Task: estimate the HISS + one-dimensional multiphonon theory with HSE06 coupling result for an aluminum–aluminum defect pair (Al_{Ge}–Al_{Ge}) in Ge (net spin 1 μB at charge -1 and 0 μB at charge -2) (remark: the pair isn't bound at some charges; from an extrapolated curve; such values missed their lab check badly, and real capture can be far faster).
Answer: hole-capture cross section of the -2 charge state at room temperature, direct multiphonon process 3.1e-15 cm²

Q: What does DD-r2SCAN + one-dimensional multiphonon theory with HSE06 coupling give for interstitial H next to interstitial O in zinc-blende SiGe (space group F-43m) (an ordered alloy, net spin 1 μB at charge 0 and 0 μB at charge -1) (remark: one charge is never the lowest (negative U); from an extrapolated curve; near or past the s-wave limit, so it only shows fast capture; such values missed their lab check badly, and real capture can be far faster)?
A: The hole-capture cross section of the -1 charge state at room temperature, direct multiphonon process is 2.5e-13 cm².